Calculated properties

tungstenite (WS2) in P6_3/mmc, No. 194, H_{i}-Mo_{W} associate, 2H structure with measured lattice constants, Cs-symmetric defect in charge state +1 by HSE06 → mean distance from H to 3 W neighbours (for the defect's H) 1.851 Å